DFT results

Compound	System	Theory	Remark	Result
a-Al2O3 slab with 7.2 surface OH per nm²	MoO2Cl2 adsorbed on a full inhibitor layer of ethanol (bound by EtOH + OH* → C2H5O* + H2O; 5.4 per nm²), less one molecule per cell,, 1.11 nm² periodic slab model	transition-state theory on optB88-vdW//r2SCAN+rVV10	not checked against measurements; one patch of a glass that a learned potential made; the slab has a lower form; with estimated vibrations	Arrhenius activation energy Ea,des for desorption of the intact molecule, T = 400 °C 1.02 eV; 250 °C rate constant for desorption as the intact molecule, as log10(k/s⁻¹) 8.5; 400 °C rate constant for desorption as the intact molecule, as log10(k/s⁻¹) 10.7; 550 °C rate constant for desorption as the intact molecule, as log10(k/s⁻¹) 12.1
an isolated pair of neutral Se and Mo atoms	lowest electronic state found, classical scattering by the repulsive part of the potential, by centre-of-mass energy	scalar-relativistic CCSD(T)	not checked against measurements; less sure, as one determinant describes the pair poorly	diffusion cross-section Q⁽¹⁾ at E = 100 eV 4.60 Å²; diffusion cross-section Q⁽¹⁾ at E = 300 eV 2.88 Å²; diffusion cross-section Q⁽¹⁾ at E = 1000 eV 1.53 Å²; diffusion cross-section Q⁽¹⁾ at E = 3000 eV 0.816 Å²
CHC adsorbed on Mo(110) precovered with 10.7 O per nm²	1.12 nm² cell	rev-vdW-DF2	the layer has a lower arrangement that the search missed	shortest interfacial C–Mo bond, adsorbate C to surface Mo 2.00 angstrom; C–C bond length in the adsorbate 1.35 angstrom; C–H bond distance in the adsorbate 1.09 angstrom
wurtzite-type Ga0.75Sc0.25N with boron substituted on 4.17% of the cation sites	zero stress, one Ga34Sc12B2N48 SQS supercell, best unconstrained minimum-energy path found for switching 48 f.u.	r2SCAN+rVV10	not checked against measurements	polarization switching barrier 87.3 meV per formula unit
isolated neutral O–Sr atom pair	lowest potential curve found, separated-atom asymptote set to zero	scalar-relativistic PBE0	not checked against measurements	pair interaction energy at an interatomic distance of 1 Å 41.95 eV; pair interaction energy at an interatomic distance of 1.1 Å 23.65 eV; pair interaction energy at an interatomic distance of 1.2 Å 12.80 eV; pair interaction energy at an interatomic distance of 1.3 Å 6.121 eV; pair interaction energy at an interatomic distance of 1.4 Å 1.853 eV; pair interaction energy at an interatomic distance of 1.5 Å -0.913 eV
an interstitial O2 molecule in amorphous In-Ga-Zn oxide (In:Ga:Zn = 1:1:4)	at a site beside a void where it rests at charge 0 as a triplet O2 molecule, with O bonded to no metal, and O bonded to Zn at 2.38 Å	HSE06 (relaxed in HSE06)	a learned potential made the glass; not checked against measurements, and a related check on crystals missed; one site in one model	effective correlation energy U_eff 0.32 eV
O-site vacancy in an amorphous InGaZnO4 model cooled at 3 K/ps	mean of the values at the individual sites	r2SCAN + transition-state theory	a learned potential made the glass; not checked against measurements	common logarithm of the vacancy jump frequency in s⁻¹ over the lowest barrier, charge state +2, at 100 °C 4.2; common logarithm of the vacancy jump frequency in s⁻¹ over the lowest barrier, charge state +2, at 250 °C 6.7; common logarithm of the vacancy jump frequency in s⁻¹ over the lowest barrier, charge state +2, at 400 °C 8.1
splitting of CHCHCHCHCH* into CHCHCH* and C2H2* on the CoSi2(111) surface with silicon as the outermost layer	-	rev-vdW-DF2	-	d(C–C) at the saddle point for the bond being cleaved 2.08 angstrom; imaginary frequency of the transition state (magnitude, rigid slab) 261 cm⁻¹; q_ads(TS), net Bader charge -2.35 e; ΔE_ZPE‡ for the forward reaction -0.08 eV
homogeneous gas-phase silylation step CuCl + Si2H6 → Cu(SiH3) + SiH3Cl	-	ωB97M-V//ωB97X-D3(BJ)	not checked against measurements	singlet TS enthalpy relative to isolated reactants (T = 298 K) -21.5 kJ mol⁻¹
gaseous RuH2⁻	quartet, anion of: ruthenium dihydride	ωB97X-D3(BJ)	-	harmonic vibrational frequency of mode 1 of 4 (ascending order) 91 cm⁻¹; harmonic vibrational frequency of mode 2 of 4 (ascending order) 100 cm⁻¹; harmonic vibrational frequency of mode 3 of 4 (ascending order) 1364 cm⁻¹; harmonic vibrational frequency of mode 4 of 4 (ascending order) 1576 cm⁻¹
germanium monolayer on silicon (001)-(2×1), hydrogen-passivated away from the reaction site	reaction SiH2* → Si* + H2(g) (elimination from an adsorbed fragment; the group's H leaves with one of its own H atoms) bridging the two atoms of one dimer (Ge and Ge), 2.36 nm² simulation cell	HSE06-D3(BJ)//r2SCAN+rVV10	not checked against measurements	ΔE to the non-interacting products (reaction energy) 1.56 eV; surface reaction energy excluding product desorption 1.51 eV; energy cost of desorbing the gaseous product from the surface 0.06 eV
H⁻ production by DEA to gas-phase H3PO3 with PO(OH)2 as the neutral fragment	parent molecule: phosphonic acid	PBE0-D3(BJ)//ωB97X-D3(BJ)	not checked against measurements	thermochemical threshold Eth(0 K) 3.18 eV